compound	case	functional	remark	result
the bcc Mo(110) / 3 atomic planes of Ta-terminated rock-salt TaN(111) / bcc Mo(110) junction	listed from the bottom up, matched at 6:5:6 surface cells, strained by up to 0.9%, each crystal's close-packed rows turned from the last one's by 19° then 19°	r2SCAN + Landauer transport	this method missed its lab check on sharp joins of pure metals; an idealized interface	resistance-area product 1.65 fΩ m²; 1 − T̄ (T̄ = mean electron transmission probability) 65.9 %; G/A (Landauer) 0.4005 ×10¹⁵ S/m²
hcp Ru(0001) / 7 atomic planes of N-terminated rock-salt TiN(111) / fcc Rh(111) junction	layers named in order from the bottom, domain matching 9:7:9 in surface cells, strain within 1.4%, close-packed rows offset in azimuth by 19° then 19° relative to the preceding layer	PBEsol + Landauer transport	the same calculation in r2SCAN missed its lab check on sharp joins of pure metals; an idealized interface	resistance-area product 1.94 fΩ m²; mean electron reflection probability for incidence from the lower Ru 76.2 %; R̄ (incident from top Rh) 81.4 %; G/A (Landauer) 0.4070 ×10¹⁵ S/m²
asymmetric 26.5° grain boundary (7 -12 4)/(-13 -6 2) (Σ19) in CsCl-type RuAl	-	LAK + Landauer transport	the same calculation in r2SCAN missed its lab check on pure metals' clean boundaries; a form of nearly equal energy has another resistance	resistance-area product 1.40 fΩ m²; mean probability of electron backscattering into the (7 -12 4) grain for incidence from that grain 65.5 %; mean probability of electron backscattering into the (-13 -6 2) grain for incidence from that grain 64.9 %; G/A (Landauer) 0.4664 ×10¹⁵ S/m²
Ir2Si-terminated MnP-type IrSi(101) / 7 atomic planes of Ta-terminated rock-salt TaN(111) / Ir2Si-terminated MnP-type IrSi(101) junction	bottom-to-top order, 4:12:4 commensurate interface supercell (surface cells per layer), max. strain 3.1%, layer-to-layer twist of close-packed rows 13°, then 13°, top and bottom electrodes aligned	r2SCAN + Landauer transport	this method missed its lab check on sharp joins of pure metals; an idealized interface; a layer is distorted or partly rebuilt; a lower structure may exist	resistance-area product 8.98 fΩ m²; 1 − T̄ (T̄ = mean electron transmission probability) 66.6 %; G/A (Landauer) 0.07422 ×10¹⁵ S/m²
Al-terminated θ-CuAl2(110) / one sheet of graphene / Al-terminated θ-CuAl2(110) junction	layers listed bottom up, coincidence at 1:4:1 surface cells, strain ≤ 1.3%, successive twists 28° then 28° between close-packed directions, zigzag direction for the 2D sheet	r2SCAN + Landauer transport	this method missed its lab check on sharp joins of pure metals; an idealized interface; may not be converged	resistance-area product 33.1 fΩ m²; 1 − T̄ (T̄ = mean electron transmission probability) 96.8 %; G/A (Landauer) 0.02919 ×10¹⁵ S/m²
Σ85 (920)[001] symmetric tilt grain boundary in fcc Al	-	r2SCAN + Landauer transport	this method missed its lab check	resistance-area product 0.313 fΩ m²; 1 − T̄ (T̄ = mean electron transmission probability) 31.2 %; G/A (Landauer) 0.9955 ×10¹⁵ S/m²
Σ59 (7-13)[11-2] symmetric tilt grain boundary in rock-salt ZrN	-	LAK + Landauer transport	the same calculation in r2SCAN missed its lab check on pure metals' clean boundaries	resistance-area product 1.63 fΩ m²; 1 − T̄ (T̄ = mean electron transmission probability) 64.2 %; G/A (Landauer) 0.3946 ×10¹⁵ S/m²
fcc Cu(111)/S (3 atoms/nm²)/fcc Cu(111) interface	layers listed bottom-up, with close-packed rows aligned and the two leads in twin orientation	LAK + Landauer transport	the same calculation in r2SCAN missed its lab check on sharp joins of pure metals; an idealized interface	resistance-area product 0.395 fΩ m²; 1 − T̄ (T̄ = mean electron transmission probability) 30.6 %; G/A (Landauer) 0.7751 ×10¹⁵ S/m²
the Al-terminated θ-CuAl2(110) / MnP-type NiSi(010) junction	listed from the bottom up, matched at 4:3 surface cells, strained by up to 2.5%, each crystal's close-packed rows turned from the last one's by 13°	LAK + Landauer transport	the same calculation in r2SCAN missed its lab check on sharp joins of pure metals; an idealized interface; may not be converged	resistance-area product 1.77 fΩ m²; mode-averaged reflection probability of electrons injected from the bottom CuAl₂ electrode 65.0 %; mean backscattering probability for electrons from the upper NiSi 43.2 %; G/A (Landauer) 0.3066 ×10¹⁵ S/m²
Σ35 (513)[11-2] symmetric tilt grain boundary in bcc W	-	PBEsol+SOC + Landauer transport	the same calculation in r2SCAN missed its lab check	resistance-area product 1.52 fΩ m²; 1 − T̄ (T̄ = mean electron transmission probability) 54.3 %; G/A (Landauer) 0.3571 ×10¹⁵ S/m²
N-terminated rock-salt TaN(111) / C11b MoSi2(110) junction	written bottom/top, 7:3 surface unit cells matched, mismatch strain up to 2.6%, each crystal twisted by 19° from the previous one (close-packed rows)	r2SCAN + Landauer transport	this method missed its lab check on sharp joins of pure metals; an idealized interface; sensitive to the cell, as the crystal has few channels	resistance-area product 24.1 fΩ m²; mode-averaged reflection probability of electrons injected from the bottom TaN electrode 97.9 %; mean backscattering probability for electrons from the upper MoSi₂ 70.2 %; G/A (Landauer) 0.03485 ×10¹⁵ S/m²
the Σ59 (3 3 10)[1-10] symmetric tilt grain boundary in bcc Ta	-	LAK + Landauer transport	the same calculation in r2SCAN missed its lab check; may include another fault beside the boundary; may depend on the cell's size	resistance-area product 1.10 fΩ m²; 1 − T̄ (T̄ = mean electron transmission probability) 64.6 %; G/A (Landauer) 0.5888 ×10¹⁵ S/m²
the bcc Mo(110) / C11b MoSi2(110) junction	listed from the bottom up, matched at 10:4 surface cells, strained by up to 0.7%, each crystal's close-packed rows turned from the last one's by 4°	PBEsol + Landauer transport	the same calculation in r2SCAN missed its lab check on sharp joins of pure metals; an idealized interface; sensitive to the cell, as the crystal has few channels	resistance-area product 8.84 fΩ m²; mean electron reflection probability for incidence from the lower Mo 93.8 %; mean backscattering probability for electrons from the upper MoSi₂ 38.1 %; G/A (Landauer) 0.07460 ×10¹⁵ S/m²
(20-23)[1-210] symmetric tilt grain boundary of hcp Hf	-	PBEsol + Landauer transport	the same calculation in r2SCAN missed its lab check	resistance-area product 2.20 fΩ m²; 1 − T̄ (T̄ = mean electron transmission probability) 54.8 %; G/A (Landauer) 0.2492 ×10¹⁵ S/m²
contact between two silicon-terminated (111) faces of fluorite-phase NiSi₂ with 14.3 oxygen atoms per square nanometer in between	written bottom/top, close-packed rows ∥, the two leads aligned with each other	LAK + Landauer transport	the same calculation in r2SCAN missed its lab check on sharp joins of pure metals; an idealized interface; a lower structure may exist	resistance-area product 9.62 fΩ m²; 1 − T̄ (T̄ = mean electron transmission probability) 84.1 %; G/A (Landauer) 0.08743 ×10¹⁵ S/m²
the Σ17 (334)[1-10] symmetric tilt grain boundary in CsCl-type IrAl	-	LAK + Landauer transport	the same calculation in r2SCAN missed its lab check on pure metals' clean boundaries; may not be converged	resistance-area product 11.0 fΩ m²; 1 − T̄ (T̄ = mean electron transmission probability) 75.6 %; G/A (Landauer) 0.06881 ×10¹⁵ S/m²